calcium titanium antimonide CaTiSb2 in R3m, #160, (11-20) face, 8.1 Å thin film | r2SCAN | surface energy 0.73 J/m2
intermetallic TiCoNi4Al4 (010) surface in Cm, #8, 4.1 Å thin film | r2SCAN | surface energy 1.91 J/m2
InBi in P63mc | PBEsol | density of states within about 0.2 eV of the Fermi level 0.053 states/eV per atom
barium calcium zinc arsenide BaCaZnAs2 in Cmc21, #36, (110) face, 16.7 Å thin film | vdW-DF-C09 | ionization energy 2.43 eV
copper manganese gallium selenide CuMn4GaSe8 in I-4m2, #119, neutral Mn vacancy (VMn), pure-element reservoirs, 28-atom supercell | r2SCAN | formation energy 3.04 eV
Ge2Si3C5 in Imm2, neutral Si vacancy (site 1 of 3), 50-atom cell, from the pure elements | r2SCAN | formation energy 6.59 eV
sodium silver thallium fluoride Na2AgTlF6 in R3, #146 | DD-RSH-CAM (remark: doubtful) | computed widest gap near the Fermi level 5.851 eV
strontium palladium germanide SrPdGe3 in I4mm, #107, neutral Sr vacancy (VSr), pure-element reservoirs, 25-atom supercell | HSE06 (remark: doubtful: it includes the strain energy of another functional's geometry) | formation energy 3.52 eV
intermetallic MnAu4Al2 in I4/mmm, #139 | PBEsol | lattice constant a 5.807 Å | lattice constant c 7.022 Å
titanium tin sulfide TiSn2S6 in P-31m, #162, 2D sheet, 1-layer slab | rev-vdW-DF2 | computed band gap 0.41 eV
magnesium cadmium telluride MgCd5Te6 in P2, #3, substitutional In on the Cd site (InCd) (site 3 of 3), 1-in-10 replacement | HSE06 | computed widest gap near the Fermi level 1.280 eV | computed gap between filled and empty levels 0.000 eV
chalcopyrite cadmium germanium arsenide in I-42d, #122, substitutional Sc on the Cd site (ScCd), 1-in-10 replacement | PBEsol | computed gap between filled and empty levels 0.000 eV
rhombohedral cadmium metastannate | BEEF-vdW | computed widest gap near the Fermi level 1.337 eV | computed gap between filled and empty levels 1.337 eV; vs observed: band gap 3.07 eV (ilmenite)
yttrium scandium chromium oxide YScCr2O8 in I-4m2, #119, (100) face, 6.9 Å thin film | r2SCAN | net magnetic moment 0.17 μB/atom
monocalcium aluminate in P21/m, #11, substitutional Na on the Ca site (NaCa), 1-in-4 replacement | PBEsol | substitution energy 4.86 eV
potassium cadmium tin sulfide K2CdSnS4 in I-42m, #121, (001) face, 10.1 Å thin film | HSE06 | computed smallest direct gap 0.955 eV
gold tin germanide Au3Sn2Ge2 in C2/m, #12, (001) face, 6.2 Å thin film | rev-vdW-DF2 | density of states within about 0.2 eV of the Fermi level 0.465 states/eV per atom
Cu4In3Sn3BiSb in Pm | HSEsol (remark: doubtful: it includes the strain energy of another functional's geometry) | energy of mixing from Cu4In3Sn3Sb2 and Cu4In3Sn3Bi2 in the R3m structure -0.733 meV/atom
Cd2MgS2Se in Imm2, #44, substitutional Sb on the Se site (SbSe), 1-in-5 replacement | TM | computed gap between filled and empty levels 0.308 eV
B2 RuV in Pm-3m, #221, substitutional La on the vanadium site (La_{V}), 1-in-16 replacement | HSE06 | density of states within about 0.4 eV of the Fermi level 0.698 states/eV per atom
Zr2VFe3 in R-3m | r2SCAN (remark: doubtful) | density of states within about 0.4 eV of the Fermi level 0.834 states/eV per atom | spin polarisation near the Fermi level 2.72 % | largest spin moment on one atom 1.962 μB
Cs2H2SSe in P-1 | PBE0 | computed band gap 4.61 eV
2H-niobium diselenide in P63/mmc, #194, substitutional Zr on the Nb site (ZrNb), 1-in-8 replacement | r2SCAN+D3(BJ) (remark: doubtful: the cells may differ in a second way, such as a distortion that only some of them made, so their differences needn't come from the stated change) | substitution energy -0.98 eV
ordered In0.5Ga0.5Sb in Pmc21, #26 | r2SCAN | lattice constant a 4.458 Å | lattice constant b 7.754 Å | lattice constant c 7.371 Å
gallium(III) sulfide in Cm, #8, substitutional Ge on the Ga site (GeGa) (site 4 of 4), 1-in-12 replacement | HSE06 | computed gap between filled and empty levels 0.736 eV | net spin moment of the cell 1 μB | largest spin moment on one atom 0.191 μB
intermetallic MgScCu2 in Fm-3m, #225 | r2SCAN+D3(BJ) | volume 15.6 Å³/atom
MnSn2O2Cl2, S substituting for Cl in a sheet, 1 in 10 | r2SCAN (remark: not the ground state; doubtful) | work function 5.02 eV
Cs2VCl4Br2 in I4/mmm, Ba substituting for Cs, 1 in 8 | HSE06 | net spin moment of the cell 5 μB | largest spin moment on one atom 1.295 μB
MgSc2Fe in P4/mmm, (110) surface, 11.0 Å film | HSEsol | work function 3.52 eV
intermetallic RuNi2Cu (11-20) surface in P-6m2, #187, 3.8 Å thin film | r2SCAN (remark: doubtful: it includes the strain energy of another functional's geometry) | surface energy 2.40 J/m2
intermetallic Ta4W3Ru in Pmmm, #47, neutral N interstitial defect (N_{i}), supercell of 32 atoms | r2SCAN+rVV10 | density of states within about 0.4 eV of the Fermi level 0.467 states/eV per atom
ordered Mg1.5Zn0.5AgF5 in Cm, #8 | r2SCAN | formation energy -2.89 eV/atom